First-principles data

CO2 adsorbed on the Al/Ru-terminated RuAl(110) surface by rev-vdW-DF2 => nearest surface Al distance from adsorbate O 1.91 angstrom, nearest surface Ru distance from adsorbate O 2.27 angstrom, nearest surface Ru distance from adsorbate C 2.02 angstrom, nearest surface Al distance from adsorbate C 2.53 angstrom, r_max(O–C), adsorbate-internal bonds 1.37 angstrom